First-principles data

DFT-PBEsol predicts that HgZn3Te3S (space group Cm) has a shear sound speed (polycrystalline) of 1.822 km/s and a Debye temperature from elastic constants of 202.3 K.
PET-OMat-S (machine-learned potential) gives Sc<sub>2</sub>SbAsSe<sub>6</sub> (space group Pm, No. 6) a shear sound speed (polycrystalline) of 1.675 km/s and a Debye temperature from elastic constants of 187.2 K.
SevenNet-0 (machine-learned potential) gives La2CuAgPt4Zn4 (space group P2/m) a shear sound speed (polycrystalline) of 1.752 km/s and a Debye temperature from elastic constants of 223.0 K.
DFT-PBEsol gives Co4Rh (space group I4/m) a shear sound speed (polycrystalline) of 3.261 km/s and a Debye temperature from elastic constants of 484.0 K.